Crystal  Space group  Method  Calculated least direct gap [eV]  Calculated band gap with spin-orbit coupling [eV]
Cd2SiS4  I-42m  HSE06  3.71  3.29